Calculated properties

According to a mean-field microkinetic model on optB88-vdW//rev-vdW-DF2 (worse than guessing on published processes), the Ta(N(CH3)2)5/purge/SiH4/purge/H2/purge thermal ALD process for TaSi2 on TaSi2(10-12) (Si termination) (doses: 10 Pa for 2 s then 100 Pa for 10 s then 100 Pa for 10 s, with 5 s purges) (remark: this model missed its lab check; the model has no sink for the precursor's carbon, so any that stays limits growth; saturation is unsure, as dense layers rebuild the surface; no growth of TaSi2, with solid Si3N4 favoured; that may be false, as this functional puts deposition too far uphill) has a net areal density of Si atoms added per cycle at 100 °C of 0.00 atoms/nm² and a net areal density of Ta atoms added per cycle at 100 °C of 0.00 atoms/nm².
At the r2SCAN-D4//PBE0-D3(BJ) level, the gas-phase reaction GeHEt3 → GeHEt2 + Et shows a bond dissociation enthalpy (BDE) at 298 K of 287.5 kJ mol⁻¹.
At the DFT-r2SCAN level, an O atom (bonded to 2 In and 1 Zn; 3.69 Å from the defect) at interstitial H (charge -1; as a hydroxyl; nearest metals Zn at 2.7 Å, Ga at 2.7 Å, Zn at 2.7 Å, In at 2.8 Å and In at 3.0 Å) in amorphous In-Ga-Zn-O (In:Ga:Zn = 4:2:3) (remark: such values missed their lab check; a learned potential made the glass; metals trap two of the electrons, and in HSE06 such forms are almost never as stable as charge +1; includes a lasting rearrangement of the glass) shows a ¹⁷O quadrupole coupling C_Q (eQV_zz/h) of 4.64 MHz and an asymmetry parameter η of the electric field gradient tensor of 0.53.
At the r2SCAN+rVV10 level, MoO2Cl2 adsorbed on a full inhibitor layer of 1,2,4-triazole (bound by triazole → C2H2N3* + ½ H2; 5.6 per nm²), less one molecule per cell, on clean (100) surface of TiN (slab cell with a surface area of 1.78 nm²) (remark: not checked against measurements) shows a non-dissociative adsorption energy (negative if bound) of -2.00 eV.
According to r2SCAN+rVV10, a MgO(100) slab with 8.5 HCl per nm² adsorbed on its originally bare surface (A = 1.41 nm² per surface cell) (remark: a rebuilt layer, which a real surface needn't reach) has an avg. Bader partial charge, added H on 1 O of 0.58 e and an average H–O distance for added H with 1 bonded O neighbours of 0.971 Å.
According to DFT-HSE06, P replacing O in α-quartz SiO2 [P3221] (μ_tot(q = 0) = 1 μB, μ_tot(q = -1) = 0 μB) (remark: such energies were too low in their lab check) has a vertical optical emission energy, conduction band to defect, charge 0 before capture of 1.91 eV, a vertical photoionization energy for electron emission from charge state -1 of 3.91 eV, a vertical emission energy for radiative hole capture at charge state -1 of 3.91 eV and an E_abs for hole photoemission to the valence band from q = 0 (vertical) of 5.92 eV.
According to optB88-vdW//rev-vdW-DF2, cyclo[C(CHCH2)CHCHCHCHCH]* + O* → cyclo[C(CHCH)CHCHCHCHCH]* + OH* on Mo(110) (remark: not checked against measurements) has a reaction energy E_rxn, non-interacting separate adsorbates of 0.89 eV.
At the r2SCAN on HSE06 geometries level, Mg replacing Ga in beta-Ga2O3 (charge +1, spin 1, on the Ga site with 6 O at a mean 2.00 Å, about C1 symmetry, nucleus: O with 2 Ga at 1.92 to 2.09 Å and 1 Mg at 2.15 Å, with the most spin) (remark: in a test radical the isotropic part was over 25% off the all-electron value) shows an isotropic ¹⁷O hyperfine constant A_iso of -45.5 MHz and an axial component of the ¹⁷O hyperfine tensor, (A∥ − A_iso)/2 of -55.5 MHz.